Calculated properties

| compound | space group | theory | remark | net moment [μB/atom] |
|---|---|---|---|---|
| Hg2CdS3 | Imm2 | HSE06 | - | 0.00 |
| Cu3SiTe4 | I-42m | r2SCAN | - | 0.00 |
| CaAl2O4 | P21/m | r2SCAN+rVV10 | - | 0.00 |
| alpha-LiSiON | - | r2SCAN | - | 0.00 |
| PaSc | R3̄m | r2SCAN+rVV10 | - | 0.00 |
| Ba₃Ag₂S₄ | C2/m | r2SCAN+rVV10 | - | 0.00 |
| Bi₄CdO₉ | P2/c | r2SCAN | - | 0.00 |
| Na₃Zn₂SbO₆ | C2/m | HSE06 | - | 0.00 |
| PtGeSe | Pca2₁ | r2SCAN+rVV10 | - | 0.00 |
| Ca₅Au₃ | I4/mcm | r2SCAN | - | 0.00 |
| Gd(CN₂)F | Cmcm | r2SCAN | - | 0.00 |
| Cu₁₁Mn₁₃O₃₂ | R3 | r2SCAN+U | - | 0.50 |
| Cd₂GeSe₄ | I4̄ | r2SCAN+rVV10 | - | 0.00 |
| LiCd₂InSe₄ | Cm | r2SCAN | - | 0.00 |
| Ca₃N | P3̄m1 | PBEsol | - | 0.00 |
| CdTa₂N₃ | P6₃/mcm | r2SCAN | - | 0.00 |
| LiZn3Se4 | I-42m | r2SCAN+rVV10 | - | 0.00 |
| CsCd | P1̄ | r2SCAN+rVV10 | - | 0.00 |
| tetradymite Bi₂Te₂S | - | r2SCAN+D4 | - | 0.00 |
| n = 3 Ruddlesden–Popper Sr₄Ti₃O₁₀ | - | HSE06 | - | 0.00 |
| PbHo₃Te₂ | Immm | r2SCAN+rVV10 | 4f moments left out | 0.00 |
| BaSb₃ | C2/m | optB86b-vdW | - | 0.00 |
| holmium hexaboride (HoB₆) | Pm3̄m | r2SCAN | 4f moments left out | 0.00 |
| Cr3MnGa2 | P4mm | r2SCAN | the magnetic order is undecided | 0.09 |